Calculated properties

Calculations on Li₂RbI₃ (Imm2) with r2SCAN+rVV10 yield a formation energy of -1.47 eV atom⁻¹.
With r2SCAN, we obtain for W₂TaCuTe₆ (Cmc2₁) a formation energy of -0.14 eV atom⁻¹.
With r2SCAN, we obtain for Ac₂Sb₃S₂ (Cmcm) a formation energy of -1.48 eV atom⁻¹.
With r2SCAN+U, we obtain for WO3 (P6) a formation energy of -2.19 eV atom⁻¹. Experimentally, WO3 (P21/c) has a formation enthalpy of -201.45 kcal/mol (298 K, yellow form).
Calculations on ZnAlPSe (R3m) with r2SCAN yield a formation energy of -0.79 eV atom⁻¹.
Calculations on KVMoO6 (Cc) with r2SCAN yield a formation energy of -2.33 eV atom⁻¹.
Calculations on CrBeP₂O₇ (P2₁) with r2SCAN+U yield a formation energy of -2.48 eV atom⁻¹.
With PBE0, we obtain for Hf₂Zn₂LuF₁₅ (C222) a formation energy of -3.58 eV atom⁻¹.
Calculations on Li₂Na₅Te₂ (P4/nmm) with r2SCAN yield a formation energy of -0.76 eV atom⁻¹.
With r2SCAN+U, we obtain for CrLaTeO₆ (P3̄1c) a formation energy of -2.40 eV atom⁻¹.
With r2SCAN, we obtain for IrRe₆B₃ (P6₃mc) a formation energy of -0.22 eV atom⁻¹.
Calculations on Ta₃N₄ (I4̄m2) with r2SCAN+rVV10 yield a formation energy of -1.27 eV atom⁻¹.